Calculated properties

optB88-vdW+U run on trigonal VInSbF₆ (P3) finished: net magnetization = 0.33 μ_B/atom
r2SCAN run on rhombohedral tin oxide (Sn₂O₃) (R-3) finished: mean electronic dielectric constant ε∞ = 4.097, directionally averaged long-wavelength refractive index = 2.024, birefringence (ne − no) = -0.094
WC run on Al2O3 (R3m), +1.5% biaxial strain in the (0001) plane finished: ΔE vs. the undeformed cell = 6.723 meV atom⁻¹, average in-plane stress (σxx + σyy)/2 (tensile > 0) = 7.664 GPa
r2SCAN run on Ba2ZrSnO6 (Fm-3m), at 4.5 GPa finished: static dielectric constant ε0 = 21.9
r2SCAN+D3(BJ) run on trigonal LaH₂I (P-3m1) finished: E_f = -1.22 eV per atom
HSE06 run on Ba3Ti2O7 (I4/mmm) finished: calculated lowest direct bandgap = 3.447 eV
r2SCAN+D3(BJ) run on monoclinic lead chloride (PbCl₄) (C2/c), under an applied pressure of 4.5 GPa (remark: without LO-TO splitting) finished: highest-frequency Γ mode without LO–TO splitting = 356 cm-1
DD-r2SCANH run on tetragonal lead bromide (PbBr₂) (P4₂/mnm) finished: calculated lowest direct bandgap = 4.166 eV [observed: PbBr2 (Pnma): band gap = 4.23 eV (from exciton spectrum)]
SevenNet-0+D3(BJ) (machine-learned potential) run on trigonal barium magnesium fluoride (Ba₂MgF₆) (P-3m1) finished: V/N = 14.7 Å³/atom
r2SCAN run on rhombohedral barium calcium telluride (BaCaTe₂) (R3m), at the lattice parameters of BaSrTe₂ finished: static dielectric constant ε0 = 13.4
PBE0 run on SrAgSCl (P4/nmm), +2.4% uniaxial strain along [001], other dimensions held finished: calculated lowest direct bandgap = 2.829 eV
r2SCAN run on orthorhombic CaCl2 (Pnnm) finished: elastic-constant Debye temperature TD = 271.8 K